Calculated properties

crystal & symmetry & system & theory & remark & result & experimental value \\
\hline
SiO2 & P6322 & - & DFT-HSE06 & - & lattice constant a 5.092 Å; lattice constant c 8.552 Å & a = 5.01 Å (β-tridymite (intermediate)) \\
Cs2CdAsH & P2_1/m & - & DFT-PBEsol & - & elastic Debye temperature 132.4 K & - \\
Ta2WMoS8 & P3m1 & vanadium-for-tantalum substitution (site 1 of 2), substituted fraction x = 1/6 & DFT-HSE06 & doubtful: it includes the strain energy of another functional's geometry & substitution energy -0.34 eV & - \\
(100) Ta8Ag surface & I4/mmm & 9.6 Å thin film & DFT-HSE06 & - & density of states within about 0.2 eV of the Fermi level 0.725 states/eV per atom & - \\
Ti3Se2 & I4/mmm & - & r2SCAN+D3(BJ) & - & density of states within about 0.2 eV of the Fermi level 0.417 states/eV per atom & - \\
Ti10VSb5 & C2 & - & DFT-r2SCAN & - & lattice constant a 11.74 Å; lattice constant b 10.49 Å; lattice constant c 5.283 Å & - \\
Hg4Sr3ZnO8 & R-3m & - & DFT (LDA) & doubtful: it includes the strain energy of another functional's geometry & energy of mixing from HgZnO2 and HgSrO2 in the R-3m structure 53.98 meV/atom & - \\
Fe6Co4PtNi & Amm2 & Al substituting for Co (next to 5 Co, 8 Fe and 1 Ni), 1 in 12 & DFT-PBEsol & - & density of states within about 0.4 eV of the Fermi level 0.992 states/eV per atom; spin polarisation near the Fermi level -45.65 %; net spin moment of the cell 66.84 μB; largest spin moment on one atom 2.695 μB & - \\
Ag2Cu3 & I4/mmm & (101) surface, 8.2 Å film & DFT-r2SCAN & - & density of states within about 0.2 eV of the Fermi level 0.337 states/eV per atom & - \\
CaScAu4 & P4/mmm & (101) surface, 13.3 Å film & DFT-r2SCAN & - & work function 4.23 eV & - \\
MoRu3Ni4 & Cm & neutral boron interstitial, relative to the pure elements, supercell of 24 atoms & PET-OMat-S (machine-learned potential) & - & formation energy 0.42 eV & - \\
(11-20) MoRu7 surface & P-6m2 & 4.1 Å thin film & r2SCAN+SOC & - & density of states within about 0.2 eV of the Fermi level 1.126 states/eV per atom & - \\